1. Hg3SbF6 (P-3m1): r2SCAN+rVV10 optical transmission window width above the lowest-energy plasmon 2.09 eV, spectral width of the hyperbolic region 3.15 eV, chroma C* 7, L* 83, redness (a*) -1, CIELAB b* 7
2. Cl6Hg4Ta (No. 162): r2SCAN+rVV10 optical transmission window width above the lowest-energy plasmon 0.00 eV, spectral width of the hyperbolic region 1.99 eV, chroma C* 39, L* 71, redness (a*) 6, CIELAB b* 39
3. Cu2NaS2 (No. 166): r2SCAN meta-GGA optical transmission window width above the lowest-energy plasmon 0.95 eV, spectral width of the hyperbolic region 1.59 eV, chroma C* 44, L* 47, redness (a*) 44, CIELAB b* 8
4. AgBr4 (R-3m): r2SCAN meta-GGA optical transmission window width above the lowest-energy plasmon 0.62 eV, spectral width of the hyperbolic region 0.77 eV, chroma C* 8, L* 53, redness (a*) -7, CIELAB b* -4